formula; symmetry; case; functional; remark; result
cubic silicon (Si); No. 227; Mn on Si's site at the Frank partial of interstitial type, Burgers vector 1/3⟨111⟩, line along ⟨110⟩, fault plane (111), core structure: 5/7 ring, with every atom fourfold, one defect per 15.4 Å of line; HSE06 on r2SCAN geometries; the same calculation in r2SCAN missed its lab check; "binding energy to the dislocation (positive if they attract, Fermi level 0.19 eV above the valence band) 2.06 eV; binding energy to the dislocation (positive if they attract, Fermi level 0.8 eV above the valence band) 2.07 eV"
gaseous InCl2(NiPr2); -; name: dichloro(diisopropylamido)indium; binary-encounter-Bethe (BEB) theory on G0W0 levels//ωB97X-D3(BJ); not checked against measurements; "total electron-impact ionization cross section at 10 eV 0.224 Å²; total electron-impact ionization cross section at 12 eV 0.838 Å²; total electron-impact ionization cross section at 15 eV 4.11 Å²; total electron-impact ionization cross section at 20 eV 11.0 Å²; total electron-impact ionization cross section at 30 eV 20.8 Å²; total electron-impact ionization cross section at 50 eV 28.8 Å²"
bixbyite indium oxide; -; point defect Mo_In, charge +2, spin 1/2, on the In site with 6 O at a mean 2.19 Å, about C2 symmetry, nucleus: In with 6 O at 2.16 to 2.31 Å, 3.82 Å from the atom with the most spin, mean of 2 alike; hybrid DFT (HSE06); -; "quadrupole coupling eQVzz/h of ¹¹⁵In 173 MHz; field-gradient asymmetry η 0.44; net spin on the atom (in its Voronoi cell) 0.001 electrons"
tetragonal pentatungsten trisilicide (W5Si3); No. 140; Cl at a vacancy of W near W on Si's site, replacing one 8h Si atom; DFT-PBEsol; not checked against measurements; formation energy relative to that of Cl on Si's site, at the 8h Si site -0.12 eV
cubic zinc telluride; -; point defect Bi_Zn, in its lowest form at each charge; DFT (r2SCAN); not checked against measurements; "lowest principal value of the elastic dipole (positive if it expands the crystal) (charge -1, Fermi level at the valence band top) 8.7 eV; middle principal value of the elastic dipole (positive if it expands the crystal) (charge -1, Fermi level at the valence band top) 9.3 eV; highest principal value of the elastic dipole (positive if it expands the crystal) (charge -1, Fermi level at the valence band top) 10.5 eV"
amorphous In-Ga-Zn-O (In:Ga:Zn = 3:2:1); -; "In atom (bonded to 5 O; 3.30 Å from the defect) at interstitial H (charge -1; as H on metal; nearest metals Zn at 1.7 Å, In at 1.8 Å, In at 2.6 Å, In at 3.3 Å and Ga at 3.7 Å)"; DFT (r2SCAN); "not checked against measurements; a learned potential made the glass; usually not the lowest form at this charge; without the cell's charged background, about 0.2 eV higher per unit of positive charge; with the core hole its sign may differ"; "initial-state In 1s binding-energy shift (relative to its element's mean in the defect-free film) -0.21 eV; initial-state In 1s binding-energy shift (relative to the same atom without the defect) -0.53 eV"
a-In-Zn-O (In:Zn = 1:1) containing an O_i defect; -; -; DFT (r2SCAN); "a learned potential made the glass; not checked against measurements; it may sooner change its charge at most sites; a lower hop is often missed; the sites that gave a value needn't be typical"; standard deviation over sites of the lowest single-hop barrier (charge -2, the spare oxide ion moves on) 0.23 eV
orthorhombic antimony trisulfide; -; point defect As_i, in the growth that favours it most, with chemical potentials relative to the elements of 0 eV for As; r2SCAN+rVV10 with HSE06 band edges; "a lower state may be missing; not checked against measurements"; "formation energy with Fermi level at valence band top (charge +4) -1.29 eV; formation energy with Fermi level at valence band top (charge +3) -1.32 eV; formation energy with Fermi level at valence band top (charge +2) -0.21 eV; formation energy with Fermi level at valence band top (charge +1) 0.47 eV; formation energy with Fermi level at valence band top (charge 0) 1.85 eV; formation energy with Fermi level at valence band top (charge -1) 2.68 eV"
Si-terminated NbSi2(10-12) slab with one Pd atom substituted for Si in its uppermost atomic plane; -; -; RPBE on rescaled rev-vdW-DF2 geometries; "the same calculation in rev-vdW-DF2 missed its lab check on pure metals; metastable, as the impurity lies lower away from the site"; "substitution energy (Pd taken from solid Pd, Si returned to solid Si) 0.80 eV; segregation energy (from the like site 4.1 Å deep, negative if this site is favored) -0.60 eV"
zinc-blende gallium arsenide; No. 216; Te_As–Ga_As complex, charge 0, spin 1/2, about Cs symmetry, nucleus: As with 4 Ga at 2.45 to 2.46 Å, 4.1 Å from the atom with the most spin, mean of 2 alike; PBEsol on HSE06 geometries; -; "quadrupole coupling eQVzz/h of ⁷⁵As 10.9 MHz; net spin on the atom (in its Voronoi cell) 0.036 electrons"
tetragonal rutile tin dioxide; -; point defect Cd_Sn, charge +1, spin 3/2, about C1 symmetry, nucleus: O with 2 Sn at 2.12 to 2.13 Å and 1 Cd at 2.31 Å, with the most spin, mean of 2 alike; PBEsol on HSE06 geometries; another electronic state than HSE06's; "isotropic ¹⁷O hyperfine coupling a -6.86 MHz; axial ¹⁷O hyperfine coupling b (A∥ = a + 2b) -8.33 MHz; quadrupole coupling eQVzz/h of ¹⁷O 5.02 MHz; net spin on the atom (in its Voronoi cell) 0.464 electrons"
H-decorated N_Si near the (001) Si–Si3N4 interface; -; 9.0 Å into the Si from interface 2; HISS; "one site in one model; shallow levels aren't counted; the passivant doesn't stay bonded at the defect"; stable charge across the gap of Si 0.00 e
bare Mo(110); -; reaction CoCp2 → Co(C5H5)* + C5H5* (dissociative adsorption), 1.12 nm² cell; rev-vdW-DF2//r2SCAN+rVV10; "r2SCAN+rVV10 missed its lab check on barriers; a higher saddle may lie on the way; crowded by its periodic images; the saddle covers only a later part of the step; the saddle covers only part of the step"; "activation barrier (from an intermediate) 1.26 eV; transition-state energy (relative to the separated reactants) -3.20 eV; reverse barrier 1.68 eV"
4H-SiC; P63mc; vanadium (V, which isn't a vacancy) on Si's site next to interstitial F, 4H polytype, charge +1, spin 1/2, on the quasi-cubic site of Si, about C1 symmetry; DD-PBE0 on HSE06 geometries; -; "net spin on all the C atoms 0.03 electrons; net spin on all the F atoms 0.02 electrons; net spin on all the Si atoms 0.05 electrons; net spin on all the V atoms 0.91 electrons"
amorphous In-Ga-Zn-O (In:Ga:Zn = 2:1:3); -; "O atom (bonded to 1 In and 3 Zn; 2.78 Å from the defect) at interstitial H (charge +1; as a hydroxyl; nearest metals Zn at 2.2 Å, Zn at 2.4 Å, Zn at 2.4 Å, Zn at 2.5 Å and Zn at 3.2 Å)"; HSE06 on r2SCAN geometries; "such values missed their lab check; a learned potential made the glass; includes a lasting rearrangement of the glass; the sign means little, as η is near 1"; quadrupole coupling C_Q of ¹⁷O 2.00 MHz
amorphous In-Zn oxide (In:Zn = 1:5); -; "O atom (bonded to 4 Zn; 3.88 Å from the defect) at an O vacancy (charge 0; the missing O was bonded to 1 In and 3 Zn; nearest metals Zn at 1.6 Å, Zn at 2.1 Å, Zn at 2.3 Å, In at 2.6 Å and Zn at 3.3 Å)"; LAK on r2SCAN geometries; "such values missed their lab check; a learned potential made the glass"; quadrupole coupling C_Q of ¹⁷O -2.80 MHz